DFT results

half-monolayer (2×1) phase of O in triply coordinated sites on Mo(110), surface Mo atom (bonded to O and 10 Mo, and to O of the adsorbate; 1.1 Å below the adsorbate-free surface's top heavy atom) beside intact adsorbed EtCOOH, 0.89 nm⁻² coverage by r2SCAN ΔSCF on r2SCAN+rVV10 geometries (remark: its lab check passed, but had no case like this) → core-level Mo 3d5/2 binding energy (from the Fermi level, calibrated to one measured line) 228.19 eV, core-level Mo 3d5/2 binding-energy shift (relative to the substrate's own line) 0.30 eV, initial-state part of the Mo 3d5/2 shift (relative to the substrate's own line) 0.43 eV, final-state (screening) part of the Mo 3d5/2 shift (relative to the substrate's own line) -0.13 eV